aqueous [AgCl(H2O)3], tetrahedral, singlet
functional: B3LYP-D4/C-PCM with 12 explicit outer waters
mean bond length from Ag to Cl: 2.482 Å
mean bond length from Ag to water: 2.486 Å
number of hydrogen bonds donated to the outer waters: 5
number of hydrogen bonds accepted from the outer waters: 5